Computed values

Task: estimate the r2SCAN+rVV10 result for MgCp2 adsorbed on amorphous InGaZnO4 with 6.9 OH per nm² (molecular adsorbate, areal density 0.86 nm⁻²) (remark: partly dissociated, with a bond stretched by over 18%; one small patch, and a learned potential made the glass; the surface is metastable, as it has a lower form; a bond of the surface opens).
Answer: shortest bond from adsorbate C to surface In 2.31 Å, shortest bond from adsorbate Mg to surface O 2.00 Å, largest change in Mg-C bond length on adsorption 2.123 Å and largest change in C-C bond length on adsorption 0.048 Å

Q: What does r2SCAN+rVV10 give for AlMe3 adsorbed on bare bixbyite In2O3(111) (coverage 0.56 per nm², intact) (remark: at best metastable, as a reacted form is lower in r2SCAN+rVV10)?
A: The shortest bond from adsorbate C to surface In is 2.37 Å, the shortest bond from adsorbate Al to surface O is 1.79 Å and the largest change in Al-C bond length on adsorption is 0.303 Å.